Task: estimate the HSE06 hybrid DFT result for the (100) facet of tetragonal Ag4Sr [No. 139] (8.6 Å film).
Answer: theoretical E_gap 0.00 eV